Simulation summary

At the PBE+D3(BJ) level, a two-dimensional crystal of GeSSe (space group P2/m) (4 ML) shows a density of states within about 0.2 eV of the Fermi energy of 0.131 states/eV per atom.
At the PBEsol level, the (11-20) surface of MgZnO2 (space group P3m1) (8.2 Å film) shows an IP of 5.63 eV.
According to PBE+D3, the (010) surface plane of InGa2PSb2 (space group Imm2) (film thickness 4.3 Å) (remark: doubtful: it includes the strain energy of another functional's geometry) has a surface formation energy of 0.58 J/m².
At the PBE level, the (11-20) surface of LaScH4 (space group R-3m) (5.5 Å film) shows a surface formation energy of 0.79 J/m².
At the SCAN level, the (11-20) surface plane of Cd2HgS2Te (space group P3m1) (film thickness 6.4 Å) shows a calculated minimum vertical band gap of 1.477 eV.
At the PBEsol level, the (11-20) surface plane of 2H-AgAlO2 (film thickness 7.2 Å) shows an IP of 5.23 eV.
At the optB88-vdW level, Pb replacing Zr (next to 2 C and 4 N) in Zr4CN3 (space group Pm-3m) (Pb doping level: 25%) shows a density of states within about 0.4 eV of the Fermi energy of 0.317 states/eV per atom.
According to RPBE, the (100) surface plane of ordered PdGe0.5Si0.5 (space group P21) (film thickness 14.8 Å) has a density of states within about 0.2 eV of the Fermi energy of 0.350 states/eV per atom.
At the PBEsol level, the (100) surface of Te8S (space group C2) (14.7 Å film) shows a calculated energy gap of 0.50 eV.
At the PET-OMAD-S+D3(BJ) (machine-learned potential) level, AlB3As4 (space group P-43m) shows a heat of formation of 0.10 eV per atom.
At the r2SCAN level, IrTe2 (space group C2/m) shows a density of states within about 0.4 eV of the Fermi energy of 0.233 states/eV per atom.
According to GFN1-xTB (tight binding), a neutral Si vacancy (site 4 of 4) in SnSi4CGe4 (space group Cm) (30-atom cell) has a density of states within about 0.4 eV of the Fermi energy of 0.341 states/eV per atom.
According to LDA, a (10-10) thin film of Fe2Ni (~10 Å slab cut parallel to {211} of the cubic parent structure, with Al occupying the outermost Fe sites) has a net magnetic moment μ of 1.06 μ_B/atom.
At the r2SCAN level, YSi2TaO8 (space group I-4) shows a unit-cell parameter a of 4.738 angstrom and a cell length c of 10.64 angstrom.
According to PBEsol, the (010) surface plane of Ge2N2O (space group Cc) (film thickness 10.8 Å) has a surface formation energy of 1.50 J/m².
At the r2SCAN level, the (100) surface plane of Hf5C2N3 (space group R-3m) (film thickness 11.2 Å) shows a work function of 4.83 eV.